Compound & System & Method & Remark & Result \\
\hline
a free-standing (001) film of 8 cation layers cut from polar orthorhombic (Pca21) Hf0.5Zr0.5O2 & polar axis c, Hf and Zr in alternate planes, with 1 × (F⁻ added on the positive face and O replaced by F on the negative face) per 26 Å² cell & HSE06 on r2SCAN+rVV10 geometries & not checked against measurements & surface energy (mean of both faces, relative to the crystal and free HF and H2O at 0 K) 1.00 J/m²; energy relative to the bulk monoclinic (P21/c) phase and free HF and H2O at 0 K 274.1 meV per cation; energy of the crystal that it was cut from relative to the bulk monoclinic (P21/c) phase 67.1 meV per cation; vacuum level at the polarization's positive face minus that at its negative face -0.68 eV \\
RuO$_4$* → RuO$_3$* + O* on Ru(0001) already carrying 7.9 × 10¹⁴ CO/cm² & slab cell with a surface area of 1.02 nm² & r2SCAN+rVV10//rev-vdW-DF2 & the same calculation in rev-vdW-DF2 missed its lab check on clean surfaces' barriers; the clean surface's value is doubtful; the top lies below the separated reactants or products & energy of the transition state less that on the clean surface, both relative to the gas 1.12 eV \\